a shorted capacitor of monoclinic (P21/c) HfO2 (001) between RuAl(110) electrodes (8 cation planes thick, clamped to the polar phase's lattice, twofold axis a along the polar phase's long axis, CsCl-type RuAl strained to fit the film, abrupt single-domain model, at the narrower of its two interfaces) was studied in r²SCAN+rVV10 (remark: not checked against measurements), where its interfacial O–Al contact density (O in the film, Al in the electrode) equals 5.1 per nm², its shortest contact distance between film O and electrode Al atoms equals 1.81 angstrom, its average O(film)–Al(electrode) bond length equals 1.87 angstrom, its interfacial O–Ru contact density (O in the film, Ru in the electrode) equals 7.6 per nm², its shortest contact distance between film O and electrode Ru atoms equals 2.18 angstrom and its average O(film)–Ru(electrode) bond length equals 2.26 angstrom. Within transition-state theory with Eckart tunneling on PW6B95-D3(BJ)//ωB97X-D3(BJ), the gas-phase addition Mo((CH3)3CN)2Cl2 + H2 → MoH((CH3)3CNH)((CH3)3CN)Cl2 (remark: not checked against measurements; may be far slower at low pressure) is found to have a log10(k∞/cm³ molecule⁻¹ s⁻¹) at 100 °C of -32.3, a log10(k∞/cm³ molecule⁻¹ s⁻¹) at 200 °C of -28.2, a log10(k∞/cm³ molecule⁻¹ s⁻¹) at 300 °C of -25.5 and a log10(k∞/cm³ molecule⁻¹ s⁻¹) at 400 °C of -23.5. Within RPBE//r²SCAN+rVV10, diamond(111), with one H on each top C atom, after replacing 1.1 H per nm² by F (0.88 nm² cell) (remark: r2SCAN+rVV10 missed its lab check on level shifts) is found to have a shift of the vacuum level from the unmodified surface, relative to the potential deep in the slab of 0.31 eV. the reaction CHCHN* → C2H2* + N* on Al-terminated Ni2Al3(10-11) was studied in rev-vdW-DF2 (remark: not checked against measurements), where its reaction energy relative to isolated adsorbed species, without coadsorbate interactions equals -1.10 eV. Within HISS, a vacancy of O next to a vacancy of Zr in HfZrO4 in Pc (on the O site with 1 Hf + 2 Zr neighbours at a mean 2.11 Å, net spin 0 μB at charge -2 and 1 μB at charge -3) is found to have a ΔQ (-2/-3) of 3.12 amu^½ Å and a maximum displacement of any atom between the q = -2 and q = -3 geometries of 0.30 angstrom. Within optB88-vdW//rev-vdW-DF2, CH3O-precovered (7.8 nm⁻²), Si-terminated NbSi2(10-12) with adsorbed CH3 (1.53 nm² cell) (remark: the same calculation in rev-vdW-DF2 missed its lab check on clean surfaces; the surface itself rearranges; the layer rearranges into a higher form than its reference, and a lower one may exist) is found to have an adsorption energy ΔE_ads (exothermic negative) of -1.73 eV and a change in adsorption energy relative to the clean surface (positive = weaker binding) of 0.75 eV. Within PBEsol on rescaled r²SCAN geometries, HfN in Fm-3m is found to have a DOS_bulk(EF) of 0.297 states/(eV atom). The point defect Mn_Ga in zinc-blende gallium phosphide (charge 0, spin 2, about C3v symmetry, nucleus: P with 3 Ga at 2.34 to 2.35 Å and 1 Mn at 2.40 Å, 2.4 Å from the atom with the most spin, mean of 3 alike) was studied in r²SCAN on HSE06 geometries, where its spin density integrated over the atom's Voronoi cell equals -0.002 electrons. Within r²SCAN+rVV10, the band of the bend of CH bonded to two C and Co (mixed with the C-C stretch of CH bonded to two C and Co; the 4th highest in wavenumber of 6 such; 2 modes per cell) at the reacting site after the step CoCp(CO)2 → Co(C5H5)(CO)* + CO* on clean Mo(110) (1.1 nm² cell) (remark: not checked against measurements; the product may have lower forms) is found to have a surface-normal component of the infrared intensity per cell of 0.8 km/mol. Within rev-vdW-DF2//r²SCAN+rVV10, the reaction Ge2H5* + H* → GeH2* + GeH4(g) (elimination from an adsorbed fragment; the group's GeH3 leaves with the other site's H, and its Ge atom bonds to that site) at the two atoms of one dimer (Ge-Ge2H5 and Ge-H) on otherwise H-terminated Si(001)-(2×1) (2.36 nm² cell) (remark: not checked against measurements; other bonds change too) is found to have a reverse Ea, largest rise from a local minimum to a saddle along the reverse path of 0.90 eV. The point defect Zn_Al in cubic platinum dialuminide in #225 was studied in DFT (r2SCAN), where its Zn Bader charge equals 0.42 e, its magnetic moment on the Zn atom equals 0 μB, its V_rel equals -0.2 Å³, its closest Zn-Pt contact equals 2.59 angstrom and its closest Zn-Al contact equals 2.94 angstrom. the aqueous cleavage of the Si-O bond of SiF3-OPO(OH)2 (a cluster model of phosphosilicate glass) by water (3 further explicit waters, in pure water, associative path) was studied in PBE0-D3(BJ)/SMD//B3LYP-D4 (remark: this method missed its lab check), where its Gibbs free energy barrier at 25 °C (largest rise from the reactants or any preceding minimum) equals 24.8 kJ mol⁻¹ and its log10 of the per-bond transition state theory rate in s⁻¹ at 25 °C in pure H2O equals 8.4.